PET-OMat-S+D3(BJ) (machine-learned potential) gives Nb at the Lu position (Nb_Lu) in M'-type LuTaO4 (sublattice concentration 1/4) a substitutional energy of 5.56 eV.
r²SCAN predicts that Bi substituting for Te (site 2 of 2) in CaIn2Te4 (space group Cccm) (1 in 16) has a substitutional energy of 1.67 eV.
PET-OMat-S (machine-learned potential) predicts that Sc at the Ta position (Sc_Ta) in Ba2LaTaO6 (space group R-3) (sublattice concentration 1/4) has a substitutional energy of 3.85 eV.
PET-MAD-S 1.6 (machine-learned potential) gives Sb substituting for S in Ti2S3 (space group R-3) (1 in 18) a substitutional energy of 2.61 eV.
r2SCAN+SOC predicts that C at the N position (C_N) in Zr6N (space group C2/m) (sublattice concentration 1/4) (remark: doubtful: it includes the strain energy of another functional's geometry) has a substitutional energy of 2.21 eV.
r2SCAN+SOC gives Hf substituting for Y in YP5 (space group P21/m) (1 in 6) a substitutional energy of 1.69 eV.
AM05 predicts that W substituting for Ti in HfTiCu2Ge4 (space group P4mm) (1 in 4) (remark: doubtful: it includes the strain energy of another functional's geometry) has a substitutional energy of 1.66 eV.
HSE gives Ga at the Zn position (Ga_Zn) (site 2 of 3) in CsCdZn3As3 (space group Pmm2) (sublattice concentration 1/12) (remark: doubtful: it includes the strain energy of another functional's geometry) a substitutional energy of 0.54 eV.
PET-OMat-S (machine-learned potential) predicts that Sr at the Ta position (Sr_Ta) in hexagonal Ta2N (space group P-31m) (sublattice concentration 1/18) has a substitutional energy of 3.66 eV.
rVV10 gives I at the Se position (I_Se) (site 6 of 6) in TiSnTaSe6 (space group P3m1) (sublattice concentration 1/24) a substitutional energy of -0.36 eV.
r2SCAN+SOC predicts that Hg at the Ga position (Hg_Ga) (site 4 of 5) in InGa5As3Sb3 (space group P1) (sublattice concentration 1/20) (remark: doubtful: it includes the strain energy of another functional's geometry) has a substitutional energy of 1.00 eV.
r²SCAN gives Bi at the In position (Bi_In) in ZB InP (sublattice concentration 1/16) a substitutional energy of 2.04 eV.
SOGGA11 gives Br at the Se position (Br_Se) (site 3 of 4) in ordered In0.75Ga0.25Se (space group R3m) (sublattice concentration 1/16) (remark: doubtful: it includes the strain energy of another functional's geometry) a substitutional energy of 1.12 eV.
BEEF-vdW gives Co at the Ir position (Co_Ir) in pyrite IrO2 (sublattice concentration 1/16) (remark: doubtful: it includes the strain energy of another functional's geometry) a substitutional energy of -0.46 eV.
LDA gives Si substituting for Pb in alpha-PbO2 (space group Pbcn) (1 in 8) (remark: doubtful: it includes the strain energy of another functional's geometry) a substitutional energy of -4.79 eV.
r²SCAN gives Re at the Pd position (Re_Pd) (site 2 of 2) in D022 Pd3In (sublattice concentration 1/24) a substitutional energy of 2.79 eV.
PET-MAD-S 1.6 (machine-learned potential) predicts that Zn at the In position (Zn_In) (site 2 of 4) in ordered BaIn2.5Ga1.5 (space group C222) (sublattice concentration 1/15) has a substitutional energy of 0.23 eV.
AM05 gives Lu substituting for Yb (3-fold site) in Yb5Cu2Cd (space group Fmmm) (1 in 20) (remark: doubtful: it includes the strain energy of another functional's geometry) a substitutional energy of 0.30 eV.
MACE-MPA-0 (machine-learned potential) gives Ni at the Cu position (Ni_Cu) in BaCu2Si (space group R-3m) (sublattice concentration 1/16) a substitutional energy of -0.24 eV.
HSE gives Ti at the Nb position (Ti_Nb) in NbW5Mo2 (space group I4/mmm) (sublattice concentration 1/4) a substitutional energy of -0.18 eV.
GGA-PBEsol predicts that Sn at the Nb position (Sn_Nb) in NbW3 (space group P42/mmc) (sublattice concentration 1/8) has a substitutional energy of 1.13 eV.
PET-MAD-S 1.6 (machine-learned potential) predicts that Lu substituting for Y in YRhSb (space group F-43m) (1 in 8) has a substitutional energy of 0.04 eV.
HSE gives Co at the Ti position (Co_Ti) in ordered Zr0.5Ti0.5Te2 (space group P2/m) (sublattice concentration 1/4) (remark: doubtful: it includes the strain energy of another functional's geometry) a substitutional energy of 2.63 eV.
r2SCAN+SOC predicts that Bi at the Hf position (Bi_Hf) in HfTe (space group P4/nmm) (sublattice concentration 1/16) (remark: doubtful: it includes the strain energy of another functional's geometry) has a substitutional energy of 2.01 eV.
rVV10 predicts that P at the Se position (P_Se) in Sb2Se2Te (space group R-3m) (sublattice concentration 1/14) has a substitutional energy of 1.10 eV.
HSE gives Hf at the Zr position (Hf_Zr) (14-fold site) in Zr6FeSb2 (space group P31m) (sublattice concentration 1/18) a substitutional energy of 0.03 eV.
r2SCAN+D3(BJ) predicts that Br at the I position (Br_I) in ZrVI6 (space group P-31m) (sublattice concentration 1/18) (remark: not the ground state) has a substitutional energy of -0.51 eV.
GGA-PBEsol gives Zn at the Fe position (Zn_Fe) (site 2 of 2) in MnFe6Ge (space group P-6m2) (sublattice concentration 1/18) (remark: doubtful) a substitutional energy of 0.53 eV.
WC predicts that In substituting for Al in Ag5Al2 (space group P-1) (1 in 8) (remark: doubtful: it includes the strain energy of another functional's geometry) has a substitutional energy of 0.31 eV.
r²SCAN predicts that Ga at the Zn position (Ga_Zn) in Cu4Zn3 (space group R-3) (sublattice concentration 1/12) has a substitutional energy of -0.07 eV.
GGA-PBEsol predicts that Si at the Ga position (Si_Ga) in ordered In0.625Ga0.375As (space group R3) (sublattice concentration 1/6) has a substitutional energy of 0.87 eV.
HSE predicts that In at the Al position (In_Al) in AgZn2AlTe4 (space group I-42m) (sublattice concentration 1/4) (remark: doubtful: it includes the strain energy of another functional's geometry) has a substitutional energy of 0.40 eV.